With rev-vdW-DF2, we obtain for hcp ruthenium metal (P6$_{3}$/mmc, no. 194) a d$_{min}$(Ru-Ru) of 2.649 angstrom.